When F absorbed interstitially just beneath the CoSi(100) surface with Co/Si termination (most stable subsurface site within 2.15 Å of the surface, 1.3 F per nm²) is calculated with r2SCAN+rVV10 on rescaled rev-vdW-DF2 geometries (remark: the same calculation in rev-vdW-DF2 missed its lab check on pure metals; the slab may have a lower magnetic state; the clean slab may be magnetic), the formation energy of absorbed fluorine from HF(g) with ½ H2(g) as byproduct (negative means exothermic) is 4.05 eV.

We ran r2SCAN+rVV10 on rescaled rev-vdW-DF2 geometries on Al-terminated γ-TiAl(110) with subsurface interstitial C (indices of the four-atom cell, 1.5 C atoms/nm², most stable site 2.15 to 5 Å deep) (remark: the same calculation in rev-vdW-DF2 missed its lab check on pure metals; the slab may have a lower magnetic state) and found that its carbon absorption energy from CH4 gas with release of 2 H2 to the gas phase (positive = endothermic) is 0.62 eV and its ΔE vs. C(ads) is -0.73 eV.